Calculated properties

crystal	space group	case	theory	remark	result
NiAuSn2Bi4	No. 11	-	r²SCAN+rVV10	-	density 10.01 g/cm^3; energy above the convex hull of competing phases 33 meV atom⁻¹; atomization energy per atom 3.31 eV per atom; Fermi-level density of states 0.33 per eV per atom
BaSr2Pb2Sn4	No. 12	-	r²SCAN+rVV10	-	shear modulus 20 GPa; Young's modulus (Y) 52 GPa
Ba3Ru2P4	Fdd2	-	r2SCAN	-	ΔE_f -0.9 eV per atom
ZrNbMoS5	Cmc21	-	r²SCAN+rVV10	-	ΔE_f -1.3 eV per atom
ZrNb2O5	No. 148	-	r2SCAN	-	theoretical direct band gap 0.41 eV
spinel TiGe2N4	-	-	r2SCAN	-	density 5.72 g/cm^3; energy above the convex hull of competing phases 224 meV atom⁻¹; atomization energy per atom 4.97 eV per atom
Co7Ni(111)	No. 225	-	r2SCAN	-	surface energy per unit area 2.3 J/m2
Mn5BeB2(310)	No. 140	-	r2SCAN	-	surface energy per unit area 2.5 J/m2
Ni3Si4O12	No. 2	-	r²SCAN+U+rVV10	-	density 3.72 g/cm^3; energy above the convex hull of competing phases 31 meV atom⁻¹
Mn3B4(150)	No. 71	-	r2SCAN	-	WF 4.6 eV
ZnScO	No. 143	-	r2SCAN	the magnetic order is undecided	maximum atomic magnetic moment μ_max 0.23 μB; magnetic polarization J 0.01 T; modulus of the electron spin polarization P(E_F) 11 %; energy by which FM order is favored over the best competing order 0.0 meV per magnetic atom
tetradymite-type Sb2Te2S	No. 166	-	rVV10	-	average volume per atom 31 Å^3/atom
Ba3NbO6	No. 1	-	r2SCAN	-	E(lowest collinear) − E(spin spiral) 0.0 meV per magnetic atom; spin-spiral turn angle between the closest neighbors that turn, measured from collinear alignment 0.00 degrees; spin-spiral twist rate q 0 ° per nm
K4V7CuAs8	C2	-	r2SCAN	-	B_0 33 GPa
AgHg2InSe4	I-42m	-	r²SCAN+rVV10	-	ΔE_f -0.4 eV per atom
GaV3O8	Cm	-	r²SCAN+U	-	B_0 149 GPa
MoAu5P4	No. 123	-	r²SCAN+rVV10	-	ΔE_f 0.0 eV per atom
Cr7Ge	No. 115	-	PBEsol	-	average volume per atom 12 Å^3/atom
CoAl2	No. 12	-	r2SCAN	-	density 4.75 g/cm^3; energy above the convex hull of competing phases 139 meV atom⁻¹; atomization energy per atom 4.27 eV per atom; Fermi-level density of states 0.28 per eV per atom
Ba3WInP4	No. 2	-	r2SCAN	-	ΔE_f -1.0 eV per atom
MoSe4	No. 1	-	r²SCAN+rVV10	-	average volume per atom 24 Å^3/atom
Mo3B	No. 86	-	r2SCAN	-	ΔE_f -0.2 eV per atom
NiPdF4	No. 14	-	r2SCAN	-	maximum atomic magnetic moment μ_max 1.69 μB; magnetic polarization J 0.00 T; energy by which FM order is favored over the best competing order -55 meV per magnetic atom
ZrTaCo2(001)	No. 11	spin polarization neglected	PBEsol	-	WF 4.1 eV